Computed values

Na3LiI4 (space group Cmmm), neutral Na vacancy (site 1 of 2), 32-atom cell, from the pure elements | hybrid DFT (HSE06) (remark: doubtful: it includes the strain energy of another functional's geometry) | E_form: 4.11 eV